Task: estimate the HSE06 result for Ta on Zr's site in amorphous Zr2Al2O7 (remark: this method failed its lab check; a learned potential made the glass).
Answer: SD of the (+1/0) level above E_V over sites 0.34 eV, SD of the (0/-1) level above E_V over sites 0.23 eV and SD of the (+1/-1) level above E_V over sites 0.18 eV